Computed values

formula; symmetry; case; theory; remark; result; experimental value
ScGa4Al3N8; Cm; neutral Ga vacancy (site 4 of 4), 32-atom cell; DFT-PBEsol; -; "net spin moment of the cell 3 μB; largest spin moment on one atom 0.528 μB"; -
Co4Pd3Ni3; Cm; -; r2SCAN+rVV10; -; "density of states within about 0.4 eV of the Fermi level 0.971 states/eV per atom; spin polarisation near the Fermi level -72.54 %; largest spin moment on one atom 2.114 μB"; -
ScZrTiAl; P4/nmm; (100) surface, 6.2 Å film; DFT-r2SCAN; -; work function 3.58 eV; -
orthorhombic ordered CdS0.5Se0.5(100) slab; Pmmn; 9.7-Å-thick slab; r2SCAN+rVV10; -; calculated band gap 0.00 eV; -
rhombohedral CaPuO4(11-20) slab; R-3m; 5.8-Å-thick slab; DFT-HSE06; doubtful; electron affinity 5.43 eV; -
orthorhombic Ti2Pd3(010) slab; Cmcm; 7.0-Å-thick slab; PET-OMat-S (machine-learned potential); -; surface energy 1.46 J/m2; -
triclinic Ca2Ti3PbO10; P-1; -; MACE-MPA-0+D3(BJ) (machine-learned potential); -; energy of formation -2.87 eV/atom; -
wolframite-type ScNbO4; P2/c; Ca substituting for Sc, 1 in 4; DFT-r2SCAN; -; "net spin moment of the cell 1 μB; largest spin moment on one atom 0.104 μB"; -
Rh2Sn3; P63/mmc; (11-20) surface, 4.2 Å film; DFT-PBEsol; -; work function 4.49 eV; -
orthorhombic AuAl; Pnma; gold-site silver (AgAu), 25% Ag substitution; DFT-PBEsol; doubtful: the cells may differ in a second way, such as a distortion that only some of them made, so their differences needn't come from the stated change; density of states within about 0.4 eV of the Fermi level 0.222 states/eV per atom; -
SnGeTe2; -; sheet; DFT-HSE06; doubtful; ionization energy 4.38 eV; -
SrAuP; I41md; (100) surface, 10.7 Å film; WC; -; density of states within about 0.2 eV of the Fermi level 0.265 states/eV per atom; -
CrIr2; Cmcm; (001) surface, 10.6 Å film; HSE12; -; work function 5.16 eV; -
monoclinic In6P2As3Sb; P2/m; neutral phosphorus vacancy defect (VP), relative to the pure elements, supercell of 24 atoms; DFT-PBEsol; -; defect formation energy 0.09 eV; -
monoclinic ordered Mg0.375Cd0.125Hg0.5Se; C2; -; PET-OMat-S (machine-learned potential); doubtful: it relaxed to a cell whose proportions differ from the given one's by over 8%; energy of formation -0.59 eV/atom; -
Ba2CuP2O8; -; slab cut parallel to the (001) plane, ca. 13 Å thick, outermost oxygen exchanged for sulfur; DFT-PBEsol; -; ionization energy 6.43 eV; -
rhombohedral AgCu2Al4(10-11) slab; R-3m; 12.0-Å-thick slab; DFT (LDA); -; work function 4.45 eV; -
hexagonal CaNi2Ga; P63/mmc; neutral nickel-on-gallium antisite defect (NiGa), relative to the pure elements, supercell of 32 atoms; DFT-PBEsol; -; defect formation energy 1.25 eV; -
triclinic BaAg2SiSTe3; P1; -; HSEsol; -; "calculated widest gap near the Fermi level 1.165 eV; calculated gap between filled and empty levels 1.165 eV"; -
rhombohedral MgMn2SnO6; R3; neutral tin-on-manganese antisite defect (SnMn) (site 1 of 2), supercell of 40 atoms; HISS; -; "calculated gap between filled and empty levels 1.677 eV; net spin moment of the cell 29 μB; largest spin moment on one atom 4.308 μB"; -
Zr2ZnAl; I4/mmm; (100) surface, 10.7 Å film; r2SCAN+SOC; -; work function 3.84 eV; -
tetragonal Ir2CoPt(110) slab; P4mm; 7.6-Å-thick slab; vdW-DF-C09; -; "density of states within about 0.2 eV of the Fermi level 1.538 states/eV per atom; spin polarisation near the Fermi level -12.59 %; largest spin moment on one atom 1.605 μB"; -
Mn3Fe2Si3; P63/mcm; -; DFT-r2SCAN; -; "density of states within about 0.4 eV of the Fermi level 0.468 states/eV per atom; spin polarisation near the Fermi level -34.04 %; largest spin moment on one atom 3.282 μB"; -
Ta9VGe6; Amm2; neutral Ta-on-Ge antisite (site 1 of 4), 32-atom cell, from the pure elements; DFT-PBEsol; -; defect formation energy 2.39 eV; -
trigonal Sn2NiF6(10-10) slab; P-3; 15.2-Å-thick slab; DFT-PBEsol; -; ionization energy 5.53 eV; -
hexagonal Mn3Sn(0001) slab; P63/mmc; 6.4-Å-thick slab; DFT-PBEsol; -; surface energy 1.96 J/m2; -
rhombohedral silicon carbide; R3m; -; HISS; -; mean electron mass 0.32 m_e; SiC (alpha, wurtzite, P63mc): electron mass = 0.6 m_e (300 K)
tetragonal RuRh2(001) slab; I4/mmm; 17.0-Å-thick slab; DFT-r2SCAN; -; density of states within about 0.2 eV of the Fermi level 1.065 states/eV per atom; -
silver nickelate; -; slab cut parallel to the (001) plane, ca. 7 Å thick, in the ordered crystal's own setting; DFT-PBEsol; -; "density of states within about 0.2 eV of the Fermi level 0.312 states/eV per atom; spin polarisation near the Fermi level 23.40 %; largest spin moment on one atom 0.664 μB"; -
monoclinic LuScTa2O8; P2; neutral tantalum vacancy defect (VTa) (site 1 of 2), supercell of 24 atoms; DFT-r2SCAN; -; "net spin moment of the cell 1 μB; largest spin moment on one atom 0.218 μB"; -
tetragonal CoNiAu2Sn8; I4/mmm; -; r2SCAN+rVV10; -; density of states within about 0.4 eV of the Fermi level 0.426 states/eV per atom; -
MnCo4Ni4; -; slab cut parallel to the (100) plane, ca. 11 Å thick, in the ordered crystal's own setting; DFT-r2SCAN; -; net moment 1.56 μB/atom; -